r²SCAN+rVV10 run on shorted SrRuO3(001)/BaTiO3(001)/SrRuO3(001) MFM stack (tetragonal P4mm ferroelectric, RuO2 electrode termination), 17 cation planes thick, ending in BaO, cubic perovskite SrRuO3 strained to fit the film, abrupt single-domain model, with Ca in place of all the outermost cations at its top interface, polarized away from the top interface, planes counted from the interface that the polarization points away from (remark: not checked against measurements) finished: PDOS of cation plane 13 at the Fermi level = 2e-05 per eV per cation, PDOS of cation plane 14 at the Fermi level = 0.0031 per eV per cation, PDOS of cation plane 15 at the Fermi level = 0.00086 per eV per cation, PDOS of cation plane 16 at the Fermi level = 0.048 per eV per cation, PDOS of cation plane 17 at the Fermi level = 0.025 per eV per cation